Calculated properties

PBE run on Ge2HfSi2Ti [No. 5], same cell size and shape as TiTaGe2Si2 finished: N(E) within ~0.2 eV of EF = 0.326 states/eV per atom
rSCAN run on silver (Ag), under 9 GPa pressure finished: N(E) within ~0.2 eV of EF = 0.244 states/eV per atom, mean magnitude of the group velocity on the Fermi surface = 15.10 10⁵ m/s
r2SCAN run on C5Hf4W [No. 166], +0.8% [0001] uniaxial strain finished: N(E) within ~0.2 eV of EF = 0.174 states/eV per atom
PBEsol run on TaNb3Bi4 [Pmm2] finished: N(E) within ~0.2 eV of EF = 0.307 states/eV per atom
PBEsol run on Sr2Zr2SSe5 [Amm2] (remark: doubtful) finished: N(E) within ~0.2 eV of EF = 0.154 states/eV per atom
PBE run on CoFeO4, 2D form finished: N(E) within ~0.2 eV of EF = 0.557 states/eV per atom, electron spin polarization in an energy window around EF = -92.05 %, maximum atom-resolved spin moment = 1.957 Bohr magnetons
vdW-DF run on CNbRu [No. 189] finished: N(E) within ~0.2 eV of EF = 0.585 states/eV per atom
r2SCAN run on HfN2Ti [No. 12], same cell size and shape as HfZrN2 finished: N(E) within ~0.2 eV of EF = 0.347 states/eV per atom
PBE+D3(BJ) run on CaIn2 [No. 194] finished: N(E) within ~0.2 eV of EF = 0.168 states/eV per atom
PBE run on TiTaW2Mo4 [R-3m] finished: N(E) within ~0.2 eV of EF = 0.611 states/eV per atom
LDA run on hexagonal InNi2 [No. 194] finished: N(E) within ~0.2 eV of EF = 0.670 states/eV per atom
rSCAN run on CoS3Sn [No. 161], without spin polarization finished: N(E) within ~0.2 eV of EF = 0.538 states/eV per atom